According to r2SCAN+rVV10, Ag4K2Te3 [C2/m] has a formation energy of -0.53 eV per atom. According to r2SCAN+rVV10, As2Ru3 [P-1] has a formation energy of -0.18 eV per atom.